* GeSc₂Te₄ (No. 119), (100)-oriented surface, 5.9 Å thick layer: hybrid DFT (HSE06) calculated smallest direct gap 1.853 eV
* ordered Cd₀.₅Hg₀.₅Se₀.₇₅Te₀.₂₅ (No. 156), neutral Hg(Cd) center (next to 1 Se and 3 Te), supercell size: 32 atoms, reference: pure elements: PET-OMat-S (machine-learned potential) formation energy 0.69 eV
* U₄Te₃O₄ (No. 139): DFT (PBEsol) largest spin moment on one atom 1.892 μB
* Rh₃Co₄ (No. 166), (11-20)-oriented surface, 3.9 Å thick layer: DFT (LDA) (remark: doubtful: it includes the strain energy of another functional's geometry) surface energy 3.15 J/m²